Calculated properties

Within r2SCAN with HSE06's shift, silicon-arsenic-tellurium-selenium glass (17 at.% Si, 6 at.% As, 20 at.% Te and 57 at.% Se) (remark: a learned potential made the glass) is found to have a real part of the refractive index at 1550 nm of 2.732. Within r2SCAN with HSE06's shift, germanium-antimony-selenium glass (22 at.% Ge, 12 at.% Sb and 66 at.% Se) (remark: a learned potential made the glass) is found to have a real part of the refractive index at 1550 nm of 2.620. Within r2SCAN with HSE06's shift, amorphous Ge30In12S58 (remark: a learned potential made the glass) is found to have a real part of the refractive index at 1550 nm of 2.577. Within r2SCAN with HSE06's shift, germanium-arsenic-tellurium glass (35 at.% Ge, 31 at.% As and 34 at.% Te) (remark: a learned potential made the glass) is found to have a real part of the refractive index at 1550 nm of 4.649. gallium-germanium-selenium glass (8 at.% Ga, 28 at.% Ge and 64 at.% Se) was studied in r2SCAN with HSE06's shift (remark: a learned potential made the glass), where its real part of the refractive index at 1550 nm equals 2.517. amorphous Ge50In14Te36 was studied in r2SCAN with HSE06's shift (remark: a learned potential made the glass), where its real part of the refractive index at 1550 nm equals 4.702. amorphous Ge35As5Se60 was studied in r2SCAN with HSE06's shift (remark: a learned potential made the glass), where its real part of the refractive index at 1550 nm equals 2.700. Within r2SCAN with HSE06's shift, germanium-selenium-sulfur glass (40 at.% Ge, 46 at.% Se and 14 at.% S) (remark: a learned potential made the glass) is found to have a real part of the refractive index at 1550 nm of 2.707.